[RPBE//rev-vdW-DF2] NO on the Ru(0001) surface at a p-cymene precoverage of 0.6 molecules nm⁻², 1.59 nm² cell, cymene: p-cymene (remark: the same calculation in rev-vdW-DF2 missed its lab check on clean surfaces; the clean surface's cell may differ in width): ΔΔE_ads vs. clean surface (positive = weaker binding) = -0.09 eV
[RPBE//rev-vdW-DF2] CH3O coadsorbed with EtCp on Ir(211) (EtCp preadsorbed at 1.6 nm⁻²), surface cell area 1.82 nm² (remark: the same calculation in rev-vdW-DF2 missed its lab check on clean surfaces; the clean surface's cell may differ in width): ΔΔE_ads vs. clean surface (positive = weaker binding) = 0.16 eV